DFT results

orthorhombic Li3TaNb2Co3Al3 (space group Imm2, No. 44); PBEsol (remark: doubtful); electron effective mass m*: 0.31 m0
tetragonal Sr2Fe2OSe2F2 (space group I4/mmm, No. 139); r2SCAN; DOS within ~0.2 eV of E_F: 0.235 states/eV per atom; electron spin polarization in an energy window around E_F: -99.99 %; maximum spin magnetic moment on a single atom: 3.435 μB